Simulation summary

- non-crystalline In–Ga–Zn oxide with [In]:[Ga]:[Zn] = 4:1:1, Zn atom (bonded to 5 O; to 4 O without the defect; 3.07 Å from the defect) at an O vacancy holding one H (charge -1; as H on metal; the missing O was bonded to 3 In and 1 Ga; nearest metals In at 1.6 Å, In at 1.7 Å, In at 2.5 Å, In at 3.3 Å and In at 3.4 Å): LAK on r2SCAN geometries (remark: such values missed their lab check; a learned potential made the glass; it may ionize in a larger cell; metals trap two of the electrons, and in HSE06 such forms are almost never as stable as charge +1) ⁶⁷Zn quadrupolar coupling constant C_Q -26.8 MHz
- Au, Ag substitutional: r²SCAN (remark: the same calculation in PBEsol missed its lab check) defect relaxation volume -0.3 Å^3, biaxial strain coefficient of the formation energy, (111) plane, tensile strain positive 2 meV/%, ∂E_form/∂ε for [100] uniaxial loading with free lateral relaxation, tensile strain positive 0 meV/%
- BN (F-43m), N vacancy, charge +1, atom: N with 4 B at 1.52 to 1.59 Å, 2.5 Å from the defect: HSE06 ΔSCF on r2SCAN geometries (remark: such values missed their lab check) N 1s core-electron binding energy shift (ΔCEBE) relative to the pristine lattice 0.76 eV
- β-Si3N4(0001) surface with 6.0 OH/nm² and 6.0 NH/nm², recoil ejection of NH from the surface, one run with NH recoiling as a unit at an initial 11.47 eV along the outward normal, bound to the surface by 2 N–Si bonds, its N starting 1.35 Å below the uppermost atom, 1.50 nm² supercell at 0 K: r2SCAN molecular dynamics upward displacement of the NH after 4.56 fs 0.54 Å, upward displacement of the NH after 9.79 fs 1.06 Å, upward displacement of the NH after 16.07 fs 1.56 Å, upward displacement of the NH after 22.98 fs 2.01 Å, upward displacement of the NH after 33.28 fs 2.53 Å, upward displacement of the NH after 45.3 fs 3.02 Å
- low-density non-crystalline InGaZnO4 (mass density 5.24 g/cm³), O atom (neighbours Ga at 1.86 Å (which has 4 O), Ga at 1.87 Å (4 O), In at 2.23 Å (5 O)), pristine, quenched model 3: r²SCAN (remark: not checked against measurements; a learned potential made the glass) O 1s BE shift (initial state only) vs. mean O BE of the defect-free film 0.51 eV
- Ru_4 cluster on the clean Ta-terminated θ-TaN(0001) surface, adsorption only, no surface reaction: RPBE (remark: the same calculation in r2SCAN+rVV10 missed its lab check; a larger cell may hold a lower, longer shape) energy of the heaped or upright form less the flat-lying form 3.09 eV
- adsorbed CH4 on a bare α-Al2O3 (0001) surface, molecular adsorption, coverage 0.73 nm⁻²: r2SCAN+rVV10 shortest bond from adsorbate C to surface Al 2.38 Å, largest C-H bond length change upon adsorption 0.008 Å
- amorphous HfO2 with 6.7 OH/nm², reaction O-H* + HfI4 → O-HfI3* + HI at a full inhibitor layer of ethanol (bound by EtOH + OH* → C2H5O* + H2O; 5.9 per nm²), 1.19 nm² of surface per supercell: rev-vdW-DF2//r2SCAN+rVV10 (remark: not checked against measurements; one patch of a glass that a learned potential made; the separated products may be too high) reaction energy to the fully separated products, referenced to the separated reactants 0.18 eV